clean α-Al2O3(0001), surface O atom (bonded to 3 Al, and to Mo of the adsorbate; 0.1 Å below the adsorbate-free surface's top heavy atom) beside the adsorbed product of the step MoF6 → MoF5* + F*, coverage 0.73 per nm² | r2SCAN on r2SCAN+rVV10 geometries (remark: the product may have lower forms; less sure, as electrons probably drifted into a level that the hole pulls down) | Bader atomic charge q(O) in the core-hole final state, hole charge counted: -0.92 e
a-HfO2 with OH coverage of 6.7 nm⁻², O atom (bonded to H and C; donating an H bond to O) of intact adsorbed acetic acid, coverage 0.84 per nm² | r2SCAN on r2SCAN+rVV10 geometries (remark: one small patch, and a learned potential made the glass) | ground-state q_Bader(O): -1.25 e | Bader atomic charge q(O) in the core-hole final state, hole charge counted: -0.74 e | Bader electrons gained by the adsorbate upon core-hole creation (overestimates the charge transfer): 0.17
(101)-oriented α-cristobalite SiO2 with a single-silanol surface concentration of 4.9 × 10¹⁴ cm⁻², O atom (in C2H7O3Si; bonded to C and Si; one of 2 alike) of the adsorbed product of the step O-Si(nPr)(OMe)2* + H2O → O-Si(OH)(OMe)2* + C3H8 (earlier: Si(nPr)(OMe)3 binds at O-H and loses OMe as MeOH), coverage 0.61 per nm² | r2SCAN on r2SCAN+rVV10 geometries (remark: the product may have lower forms) | ground-state q_Bader(O): -1.39 e | Bader atomic charge q(O) in the core-hole final state, hole charge counted: -0.76 e | Bader electrons gained by the adsorbate upon core-hole creation (overestimates the charge transfer): 0.09 | spread of the O 1s initial-state shifts across like atoms (highest minus lowest): 0.27 eV
amorphous Si3N4 surface with 4.3 NH2 and 4.3 NH groups per nm², O atom (bonded to Ru, and to Si of the surface) of intact adsorbed RuO4, coverage 0.86 per nm² | r2SCAN on r2SCAN+rVV10 geometries (remark: one small patch, and a learned potential made the glass; the surface is metastable, as it has a lower form; a bond of the surface opens) | ground-state q_Bader(O): -1.24 e
clean, distorted cubic TaN(100) surface, O atom (bonded to O, and to Ta of the surface; one of 2 alike) of intact adsorbed O2, coverage 0.65 per nm² | r2SCAN on r2SCAN+rVV10 geometries (remark: the thin slab distorts; the surface is metastable, as it has a lower form; at best metastable, as a reacted form is lower) | ground-state q_Bader(O): -0.58 e | Bader atomic charge q(O) in the core-hole final state, hole charge counted: -0.44 e | Bader electrons gained by the adsorbate upon core-hole creation (overestimates the charge transfer): 0.84
bare, unpassivated (101) surface of the anatase polymorph of TiO2, surface O atom (bonded to 2 Ti, and to Hf of the adsorbate; level with the adsorbate-free surface's top heavy atom; one of 2 alike) beside the adsorbed product of the step Hf(NMe2)4 → Hf(NMe2)3* + NMe2*, coverage 0.86 per nm² | r2SCAN on r2SCAN+rVV10 geometries (remark: the product may have lower forms) | ground-state q_Bader(O): -1.20 e | Bader atomic charge q(O) in the core-hole final state, hole charge counted: -0.77 e
tetragonal SrTiO3 [I4/mcm], W on Ti's site, charge +2 | r2SCAN meta-GGA | mean Bader charge on 6 O atoms at 1.9 Å from the defect centre: -1.26 e | mean Bader charge on 6 Sr atoms at 3.4 Å from the defect centre: 1.64 e | mean Bader charge on 2 Sr atoms at 3.5 Å from the defect centre: 1.64 e | Bader partial charge q on one titanium atom lying 4.0 Å from the defect center: 2.30 e | mean Bader charge on 2 O atoms at 4.3 Å from the defect centre: -1.29 e | Bader partial charge q on one titanium atom lying 5.5 Å from the defect center: 2.30 e
Si0.5Ge0.5(100)(2×1) surface with one hydrogen atom bonded to each end of every dimer, O atom (in C2H5O2; bonded to H and C) of reacted acetic acid (turned into C2H5O2 (with H from the slab, on Si)), coverage 0.82 per nm² | r2SCAN on r2SCAN+rVV10 geometries (remark: one random arrangement of the alloy; other products may be lower) | ground-state q_Bader(O): -1.23 e | Bader atomic charge q(O) in the core-hole final state, hole charge counted: -0.74 e | Bader electrons gained by the adsorbate upon core-hole creation (overestimates the charge transfer): 0.13
β-Ga2O3 [C2/m], interstitial O next to interstitial O, charge 0, on the O site with 3 Ga at 1.84 to 1.94 Å, atom: O with 3 Ga at 1.84 to 1.90 Å, 2.5 Å from the defect | r2SCAN meta-GGA | O Bader charge q (ground state): -1.27 e | change in O Bader charge relative to the perfect crystal: 0.03 e
(010)-oriented monoclinic HfO2 between two (001)-oriented TiN electrodes, O atom (bonded to 3 Hf at 2.06 to 2.16 Å; 4.4 Å into the monoclinic HfO2(010) from the electrode's outer plane) in a stack | r2SCAN meta-GGA (remark: one small model of the interface; the stack has a lower, rebuilt form) | q_Bader(O) in the ground state: -1.34 e | increase in electron population on the core-hole atom from states within about 1 eV of the Fermi energy: 0.00
Mo(110) with one threefold-site O atom per two top-layer Mo atoms (2×1 periodicity), surface O atom (bonded to 3 Mo; level with the surface's top heavy atom; one of 8 alike) | r2SCAN on r2SCAN+rVV10 geometries | ground-state q_Bader(O): -1.08 e | Bader atomic charge q(O) in the core-hole final state, hole charge counted: -0.75 e
rutile SnO2, Bi replacing Sn, charge +1 | r2SCAN meta-GGA | mean Bader charge on 6 O atoms at 2.1 Å from the defect centre: -1.20 e | mean Bader charge on 2 Sn atoms at 3.2 Å from the defect centre: 2.58 e | mean Bader charge on 4 O atoms at 3.6 Å from the defect centre: -1.28 e | mean Bader charge on 3 Sn atoms at 3.8 Å from the defect centre: 2.58 e
m-ZrO2, interstitial H next to interstitial O, charge +1, on the O site with 3 Zr at 2.05 to 2.16 Å, atom: O with 1 H at 0.98 Å, 3 Zr at 2.20 to 2.31 Å and 2 O at 2.54 to 2.57 Å, 1.0 Å from the defect | r2SCAN meta-GGA | O Bader charge q (ground state): -1.35 e | change in O Bader charge relative to the perfect crystal: -0.05 e
clean (001) face of TiSi2 in the C54 structure, O atom (bonded to C, and to Si and Ti of the surface) of intact adsorbed acetic acid, coverage 0.64 per nm² | r2SCAN on r2SCAN+rVV10 geometries (remark: the thin slab distorts; the surface is metastable, as it has a lower form) | ground-state q_Bader(O): -1.36 e | Bader atomic charge q(O) in the core-hole final state, hole charge counted: -0.83 e | Bader electrons gained by the adsorbate upon core-hole creation (overestimates the charge transfer): 0.43
pristine am-InGaZnO4 surface, O atom (in HO2; bonded to H and O, and to Zn of the surface) of reacted H2O2 (split into HO2 (on Zn) and H (on O)), coverage 0.86 per nm² | r2SCAN on r2SCAN+rVV10 geometries (remark: one small patch, and a learned potential made the glass; other products may be lower) | ground-state q_Bader(O): -0.76 e
hexagonal La2O3 [P-3m1], Ge on La's site, charge +1, atom: O with 1 Ge at 1.78 Å and 3 La at 2.59 to 2.80 Å, 1.8 Å from the defect | r2SCAN meta-GGA | O Bader charge q (ground state): -1.34 e | change in O Bader charge relative to the perfect crystal: 0.03 e
p(2×2) asymmetric-dimer reconstruction of clean Ge(100), O atom (bonded to H and C) of intact adsorbed acetic acid, coverage 0.78 per nm² | r2SCAN on r2SCAN+rVV10 geometries | ground-state q_Bader(O): -1.20 e
Si(100)-(2×1) slab with one OH at the same end of every dimer in a row and one H at the opposite end, O atom (bonded to Mo; one of 2 alike) of intact adsorbed MoO2Cl2, coverage 0.85 per nm² | r2SCAN on r2SCAN+rVV10 geometries (remark: at best metastable, as a reacted form is lower) | ground-state q_Bader(O): -0.82 e
gaseous methanol (MeOH), O atom (bonded to H and C), isolated molecule | r2SCAN on r2SCAN+rVV10 geometries | ground-state q_Bader(O): -1.15 e | Bader atomic charge q(O) in the core-hole final state, hole charge counted: -0.68 e
NiAl [Pm-3m], O bound to the Ni vacancy, O next to 4 Al and 1 Ni | r2SCAN meta-GGA | net Bader charge of oxygen: -1.71 e | QTAIM atomic basin volume of O: 11.6 Å³
Mo3Al [Pm-3n], O diffusing interstitially, at the highest saddle for diffusion in three dimensions, O next to 4 Mo and 1 Al | r2SCAN meta-GGA | net Bader charge of oxygen: -1.32 e | QTAIM atomic basin volume of O: 8.5 Å³
TaN(001)/amorphous Al2O3/TaN(001) with an excess of 4.8 O atoms nm⁻², O atom (bonded to 3 Al at 1.76 to 1.80 Å; bonded to the added Al; 2.0 Å into the amorphous Al2O3 from the electrode's outer plane) at Al on Ta's site (0.3 Å outside the electrode's outer plane) in a stack | r2SCAN meta-GGA (remark: one small model of the interface; the stack has a lower, rebuilt form) | q_Bader(O) in the ground state: -1.75 e | increase in electron population on the core-hole atom from states within about 1 eV of the Fermi energy: 0.00
Ti3AlC(001)/m-HfO2(001)/Ti3AlC(001) MIM structure, O atom (bonded to 3 Hf at 2.05 to 2.19 Å and 1 La at 2.55 Å; bonded to the added La; 4.2 Å into the monoclinic HfO2(001) from the electrode's outer plane) at La on Hf's site (2.8 Å into the monoclinic HfO2(001) from the electrode's outer plane) in a stack | r2SCAN meta-GGA (remark: one small model of the interface; the stack's own moments are left out) | q_Bader(O) in the ground state: -1.36 e | increase in electron population on the core-hole atom from states within about 1 eV of the Fermi energy: 0.00
ordered Hf0.5Zr0.5O2 [Pc], Al replacing Zr next to an O-site vacancy, polar orthorhombic phase, Hf and Zr in alternate (001) planes, charge -1, on the O site with 2 Hf at 2.12 to 2.24 Å and 2 Zr at 2.15 to 2.26 Å | r2SCAN meta-GGA (remark: the vacancy's electrons may be shared out unevenly) | Bader partial charge q on one oxygen atom lying 1.7 Å from the defect center: -1.44 e | Bader partial charge q on one oxygen atom lying 1.8 Å from the defect center: -1.44 e | Bader partial charge q on one oxygen atom lying 2.0 Å from the defect center: -1.44 e | Bader partial charge q on one hafnium atom lying 2.7 Å from the defect center: 2.41 e | Bader partial charge q on one zirconium atom lying 2.7 Å from the defect center: 2.09 e | Bader partial charge q on one oxygen atom lying 2.8 Å from the defect center: -1.38 e